Computed values

Task: estimate the G0W0@ωB97X-D3(BJ)//ωB97X-D3(BJ) result for gaseous SiCl2 (name: silicon dichloride).
Answer: binding energy of occupied level 1 (counted from the highest, with levels of like energy grouped) 10.2 eV, binding energy of occupied level 2 (counted from the highest, with levels of like energy grouped) 11.8 eV, binding energy of occupied level 3 (counted from the highest, with levels of like energy grouped) 12.3 eV, binding energy of occupied level 4 (counted from the highest, with levels of like energy grouped) 13.2 eV, binding energy of occupied level 5 (counted from the highest, with levels of like energy grouped) 14.3 eV and binding energy of occupied level 6 (counted from the highest, with levels of like energy grouped) 17.1 eV

Q: What does r2SCAN ΔSCF on r2SCAN+rVV10 geometries give for a C atom (in C5H5O3Ru; bonded to H, O and 2 C; one of 2 alike) of the adsorbed product of the step O-Ru(C5H5)* + O3 → O-Ru(C5H5O3)* (earlier: RuCp2 binds at O-H and loses Cp as CpH) on (101) surface of α-cristobalite SiO<sub>2</sub> with a single-silanol density of 4.9 nm⁻² (coverage 0.61 per nm²) (remark: not checked against measurements; the product may have lower forms)?
A: The core-level C 1s binding-energy shift (relative to C bonded to H, 2 C and Ru in gaseous RuCp2) is 1.94 eV, the initial-state part of the C 1s shift (relative to C bonded to H, 2 C and Ru in gaseous RuCp2) is 2.14 eV and the final-state (screening) part of the C 1s shift (relative to C bonded to H, 2 C and Ru in gaseous RuCp2) is -0.20 eV.

Q: What does DFT (r2SCAN) give for vacancy-mediated Fe diffusion in Au in Fm-3m, No. 225 (on Au's site, paired with a vacancy of Au) (remark: this method missed its lab check on differences between solutes)?
A: The activation energy of diffusion with equilibrium vacancies is 1.06 eV and the activation energy of diffusion at a fixed vacancy concentration is 0.63 eV.

Task: estimate the DD-r2SCAN result for the (Y<sub>Hf</sub> + H<sub>i</sub>) complex in monoclinic HfO<sub>2</sub> in P2<sub>1</sub>/c, No. 14 (net spin 1 μB at charge -1 and 0 μB at charge -2, in a metastable form at charge -1) (remark: one charge is never the lowest (negative U); the pair isn't bound at some charges; the host also self-traps holes; such values missed their lab check).
Answer: emission width at 0 K (hole capture at charge -2) 0.55 eV

Task: estimate the PBEsol ΔSCF on r2SCAN+rVV10 geometries result for a C atom (in a molecule with no bond to the surface; bonded to 2 H, O and C) of intact adsorbed BuOH on hydroxylated alpha-phase Al<sub>2</sub>O<sub>3</sub> (0001) with 15.3 × 10¹⁴ bridging OH groups per cm² (coverage 0.73 per nm²) (remark: not checked against measurements).
Answer: core-level C 1s binding-energy shift (relative to C bonded to 2 H, O and C in gaseous BuOH) -1.09 eV

Q: What does r2SCAN+rVV10 give for Sc-substituted polar orthorhombic HfO<sub>2</sub> with Sc on 6.25% of cation sites and 1.56% of the O sites vacant to compensate it ((111) film at 0% biaxial strain, one quasi-random Hf30Sc2O63 cell, uniform polarization reversal with the polar and spacer layers swapping roles) (remark: not checked against measurements)?
A: The switching barrier is 69.9 meV per formula unit, the energy of the reversed state relative to the start, with the dopants left in place is 11.8 meV per formula unit, the spontaneous polarization (half the charge switched along c) is 50.8 μC/cm² and the spontaneous polarization (normal to the film) is 29.5 μC/cm².

Task: estimate the optB88-vdW//rev-vdW-DF2 result for the reaction AlCpI2* → AlI2* + (Cp)* on Al-terminated D023-ZrAl3(110) (remark: this method puts whole depositions too far uphill).
Answer: reaction energy (each species adsorbed separately) -0.10 eV

Q: What does PBEsol on rescaled r2SCAN geometries give for the Ta_Mo-N_i pair in Mo in Im-3m, No. 229 (108-site supercell, 2.19 Å apart, sharing 4 host neighbours, N beside 5 Mo) (remark: not checked against measurements)?
A: The binding energy (positive if they attract) is 0.237 eV.